Calculated properties

| Crystal | Case | Theory | Average number of bonds between adsorbate and surface, Nb [per molecule] | Bond length ⟨r(S_mol–Ti_surf)⟩ [Å] | Bond distance between the adsorbate C and the surface Ti [Å] |
|---|---|---|---|---|---|
| bare TiN(100) | ordered monolayer of the thiol C6H6S (R-SH → RS* + ½ H2, R = phenyl), 3.2 molecules per nm², 2 per cell | rev-vdW-DF2 | 2 | 2.59 | 2.69 |